Computed values

niobium sulfide NbS<sub>2</sub> [P4<sub>2</sub>/mnm], (001) surface, slab thickness = 4.9 Å | SevenNet-l3i5 (machine-learned potential) | E<sub>surf</sub>: 0.78 J/m2
tantalum niobium carbide Ta<sub>2</sub>Nb<sub>2</sub>C<sub>3</sub> [R3m], neutral V<sub>Ta</sub> (3-fold site), 28-atom supercell, elemental reference states | DFT (PBEsol) (remark: doubtful: it includes the strain energy of another functional's geometry) | defect formation energy: 4.82 eV
chalcopyrite AlCuS<sub>2</sub>, neutral Cu<sub>i</sub>, 32-atom supercell, elemental reference states | DFT (PBEsol) | defect formation energy: 2.79 eV
Chevrel-phase Mo6InSe8 [R-3] | GFN1-xTB (tight binding) | density of states within about 0.4 eV of the Fermi energy: 0.751 states/eV per atom